Computed values

Calculations on In-site Bi (Bi_{In}) in c-indium(III) oxide (lowest-energy configuration for each charge state) with r2SCAN (remark: the supercell may bias an open shell's anisotropy; not checked against measurements) yield a lowest principal value of the elastic dipole (positive if it expands the crystal) (charge +1, Fermi level at the valence band top) of 6.7 eV, a middle principal value of the elastic dipole (positive if it expands the crystal) (charge +1, Fermi level at the valence band top) of 7.3 eV and a highest principal value of the elastic dipole (positive if it expands the crystal) (charge +1, Fermi level at the valence band top) of 7.6 eV.